First-principles data

compound  system  method  remark  result
baddeleyite-type HfO2  Al–Al complex (AlHf–AlHf), spin-polarized, total moment 1 μB at charge state +1 and 0 μB at charge state 0  r²SCAN  the same atoms are lower as another defect; from an extrapolated curve; such values missed their lab check  Franck–Condon energy EFC in final charge state +1, from the ground-state geometry of initial charge state 0 1.02 eV; Huang–Rhys factor in charge state +1, starting from the geometry of charge state 0 33
interstitial chlorine in amorphous indium gallium zinc oxide (In:Ga:Zn = 1:4:1)  mean across sites  HSE06  a learned potential made the glass; not checked against measurements; a lower hop is often missed; one hop doesn't show how mobile it is  lowest single-hop migration barrier of Cl, charge -1 1.47 eV
monoclinic ZrO2  Sr–Ta complex (SrZr–TaZr), charge 0, spin 1/2, about C1 symmetry, nucleus: Zr with 7 O at 2.03 to 2.47 Å, 2.04 Å from the atom with the most spin  HSE06  this charge is never the stable one; the isotropic part lacks core polarization  axial hyperfine parameter b of ⁹¹Zr (defined by A∥ = a + 2b) 0.79 MHz
bilayer of GaSe-type GaInS2 (S-Ga-In-S from the bottom) on SnSe2 in AbC AbbA stacking  stacking order: bottom → top, anions: uppercase, in-plane lattices: strained to match  LDA  not checked against measurements  spacing of the atomic planes bounding the van der Waals gap 2.868 Å; electrostatic potential offset between vacuum plateaus (top minus bottom) -294.9 mV; interlayer C-mode frequency (rigid-layer approximation) 18.0 cm⁻¹; LB mode frequency (rigid-layer approximation) 27.9 cm⁻¹
low-cristobalite SiO2(101) (single-silanol coverage: 4.9 nm⁻²)  band of the O-H stretch of OH bonded to Ru (one mode per cell) at the reacting site after the step O-Ru(C5H5)* + H2O → O-Ru(OH)* + CpH (earlier: RuCp2 binds at O-H and loses Cp as CpH), 1.6 nm² surface cell  GGA-PBEsol  not checked against measurements; the product may have lower forms  absolute IR intensity A per cell (E-field perpendicular to the surface) 24 km/mol
SiH2Cl2(a) → SiHCl2(a) + H(a) on Si-terminated NbSi2(10-12) predosed to a coverage of 9.1 Cl atoms/nm²  supercell area of 1.53 nm²  rev-vdW-DF2  this method missed its lab check on clean surfaces' barriers; the layer has a lower arrangement that the search missed; the surface itself rearranges; counts from the reactant's rearranged layer; the top may be too high, as its layer is in a higher form than the reactant's; the search may have missed a lower arrangement of the layer; may include a further rebuilding of the surface; the barrier may be far too high, as the top wasn't joined to the reactant; any barrier to entering the layer is left out; no saddle, as the path falls straight to the products  apparent activation energy along the proposed path, relative to the reactant in the gas phase 0.98 eV
P vacancy near the Al2O3/In-terminated InP(001) interface  2.0 Å below interface 1 on the InP side, top Al2O3/cation-terminated InP(001) interface  TASK  one site in one model; a metastable level in HSE06; the same calculation in HSE06 missed its lab check  trap energy ET − EV for the +3/+2 transition, with respect to the InP valence band 0.13 eV
SiCl4* → SiCl3* + Cl* step on Ni-terminated δ-Ni2Si(100), indexed with b < a < c, at an Si precoverage of 13.4 nm⁻²  supercell area of 1.05 nm²  optB88-vdW//rev-vdW-DF2  the same calculation in rev-vdW-DF2 missed its lab check on clean surfaces' barriers; the saddle is mainly another motion than the bond's breaking; it binds differently on the clean surface; the clean surface's value is doubtful  transition-state energy relative to that on the clean surface, both referenced to the gas phase 0.56 eV
Sc–N bond breaking in ScF2(H2O)-NHSc(OH)2(H2O) (ScN model cluster) by H2O2(aq) with its O–O bond retained  3 addl. explicit H2O, 1 M etchant, alt. path (not lowest found), ligand association at the metal first  ωB97M-V/C-PCM//B3LYP-D4  this method missed its lab check; the metal has fewer neighbors than in many solids, so may react far more easily than its film; the metal may hold too few waters; ωB97M-V's barriers on metals are below measured ones; forms with a further bridge, which can be much lower, were left out  Gibbs free energy of activation ΔG‡ at 25 °C for the greatest climb from the reactants or any previously reached minimum 61.2 kJ/mol
otherwise H-saturated Si(110) surface  loss peak (mostly the Si-H stretch of SiH bonded to three Si; the higher in wavenumber of 2 such) in the infrared difference spectrum (after less before, reacting groups only, field normal to the surface, 20 cm-1 line width) of the step SiCl4(g) → SiCl3* + Cl* (at two bonded surface atoms (bare Si and bare Si)), 1.3 nm² surface cell  r²SCAN+rVV10  the product may have lower forms  wave number (harmonic) 2154 cm⁻¹
reaction Rh(C2H4)2(acac)* → Rh(CH3C(O)CHC(CH2)O)(C2H4)2* + H* on Rh(111) precovered with 11.4 Al per nm²  1.57 nm² cell, acac: acetylacetonate  rev-vdW-DF2  this method missed its lab check on clean surfaces' barriers; the layer has a lower arrangement that the search missed; the barrier may be far too high, as the path may not begin at the reactant's lowest pose; the surface itself rearranges; the search may have missed a lower arrangement of the layer; the clean surface's value is doubtful; it binds differently on the clean surface  transition-state energy relative to that on the clean surface, both referenced to the gas phase -0.63 eV
one Cu adatom at the triangular-microfaceted B step of the Mg(0001) surface  -  transition-state theory on RPBE with r²SCAN+rVV10's prefactor  the same calculation in r2SCAN+rVV10 missed its lab check on barriers; the adatom is metastable, as it's lower once it enters or rearranges the surface; only a scale, as the barrier is under 3 kT  terrace diffusion hop rate per path at 25 °C 5.4e+11 s⁻¹; terrace diffusion hop rate per path at 100 °C 7.1e+11 s⁻¹; terrace diffusion hop rate per path at 250 °C 9.6e+11 s⁻¹; terrace diffusion hop rate per path at 400 °C 1.1e+12 s⁻¹
Ge (Fd-3m) doped with 1.56 at.% substitutional Se (6.8×10²⁰ cm⁻³)  regularly spaced neutral dopants, constrained to the pristine r2SCAN cell, no SO coupling, CBM assigned to the L point  r²SCAN  not checked against measurements; its carriers are neither clearly free nor bound  energy separation of the Γ valley from the lowest conduction band minimum in the undoped crystal -0.062 eV; Gamma-valley energy shift with respect to the CB edge due to doping -0.022 eV; energy above the CBM of the electron valley 0.81 of the way from the zone center to X, without doping 0.346 eV
luzonite Ga0.75Al0.25As  Na substitutional on Ga (NaGa), chemically ordered alloy  DD-RSH-CAM  -  photoluminescence linewidth at 300 K for recombination of a conduction-band electron with the defect in charge state -1 0.25 eV
a-InGaZnO4 (cooling rate 3 K/ps)  O atom (bonded to 2 In and 1 Ga; 3.15 Å from the defect) at an O vacancy (charge +2; the missing O was bonded to 3 Ga; nearest metals Ga at 1.6 Å, Ga at 2.1 Å, Ga at 2.7 Å, Ga at 2.7 Å and In at 3.2 Å)  HSE06 on r²SCAN geometries  such values missed their lab check; a learned potential made the glass; includes a lasting rearrangement of the glass  oxygen-17 quadrupolar coupling C_Q -5.58 MHz
a free-standing (100) film of 8 cation layers cut from rock salt (Fm-3m) GaN  2×2 cell, with 2 HF taken up on each face per 36 Å² cell  PBEsol on r²SCAN+rVV10 geometries  not checked against measurements; the film left that phase as it relaxed, and what it became depends on the search  slab energy in excess of the bulk crystal and free HF at 0 K, divided by the total area of both surfaces -4.934 J/m²; energy relative to bulk wurtzite (P63mc) and isolated HF at 0 K 188.5 meV per cation; ΔE_ads per HF vs. the bare slab (exothermic if negative) -6.640 eV
SiH3SiHSiH3 adsorbed on Ru/Si-terminated CsCl-type RuSi(110) precovered with 7.2 Cl per nm²  0.97 nm² cell  RPBE//rev-vdW-DF2  the same calculation in rev-vdW-DF2 missed its lab check on clean surfaces; the surface itself rearranges; the layer rearranges into a higher form than its reference, and a lower one may exist; an adsorbate has partly split; an adsorbed state may be short-lived; a bond is so stretched that an adsorbate may be little more than its pieces; the clean surface was searched harder than the layer  ΔE_ads relative to the clean surface (positive = weaker adsorption) 1.62 eV
gas-phase dissociation Te(NH2)(OtBu) → Te(OtBu) + NH2  -  CCSD(T)//ωB97X-D3(BJ)  not checked against measurements  BDE at 0 K 2.42 eV
the reaction N2H4* → NH2NH* + H* on Ir(111) precovered with 1.2 (EtCp) per nm²  1.61 nm² cell  optB88-vdW//rev-vdW-DF2  the same calculation in rev-vdW-DF2 missed its lab check on clean surfaces' barriers  reaction barrier measured from the adsorbed reactant 0.78 eV; reverse activation energy relative to the separately adsorbed products 0.78 eV
amorphous In-Ga oxide (In:Ga = 1:5)  O atom (bonded to 1 In and 3 Ga; 2.85 Å from the defect) at interstitial H (charge -1; as H on metal; nearest metals Ga at 1.7 Å, In at 1.8 Å, Ga at 2.3 Å, In at 2.8 Å and Ga at 3.6 Å)  HSE06 on r²SCAN geometries  such values missed their lab check; a learned potential made the glass; usually not the lowest form at this charge; the sign means little, as η is near 1  oxygen-17 quadrupolar coupling C_Q 3.66 MHz
product complex of the gas-phase reaction CoCp2 + Si(NH2)4 → Co(NH2)Cp + Si(NH2)3(cyclo[CHCHCHCHCH])  doublet; second reactant: a molecular model of an amino group; surface modeled: silicon nitride  r²SCAN-D4//ωB97X-D3(BJ)  not checked against measurements  enthalpy relative to the separated reactants at 298 K 102.2 kJ/mol
gas-phase dissociation RhCp(NCMe)⁺ (rearranged) → RhCp + MeCN⁺  NCMe: acetonitrile  ωB97M-V//ωB97X-D3(BJ)  not checked against measurements  reaction energy for dissociation at 0 K 7.29 eV
Si vacancy near the SiO2 interface with fully relaxed (001)-oriented Si0.25Ge0.75  site with 2 O and 2 Si neighbors in amorphous SiO2, 0.2 Å away from interface 1  HSE06  one site in one model; shallow levels aren't counted; the defect moves or rebonds away from this site; includes a wider rearrangement of the stack  stable charge state at the VBM of Si0.25Ge0.75 0.00 e; most stable defect charge when the Fermi energy is at the bottom of the Si0.25Ge0.75 conduction band -2 e
cubic BN  Mg–H complex (Mg_B–H_i), charge -1, spin 1/2, about C3v symmetry, nucleus: H with 3 B at 1.61 Å, 1 Mg at 1.67 Å and 3 N at 1.83 Å, part of the defect and with the most spin  HSE06  this charge is never the stable one  isotropic component of the ¹H hyperfine tensor 1333 MHz; ¹H anisotropic hyperfine constant b (A∥ = a + 2b) 1.63 MHz; Voronoi spin population of the atom 0.510 electrons; integrated s spin density inside the atomic PAW sphere 0.333 electrons; PAW-sphere p spin population of the atom 0.003 electrons